Mo substituting for W in an isolated 2H-WS₂ monolayer biaxially stretched by 4% by rev-vdW-DF2 (remark: a lower bound, as the guest's own compounds aren't counted; not checked against measurements) -> E^f(q = 0) at the W-rich limit, Mo chemical potential set by bulk bcc Mo -0.22 eV, E^f(q = 0) at the S-rich limit, Mo chemical potential set by bulk bcc Mo -2.56 eV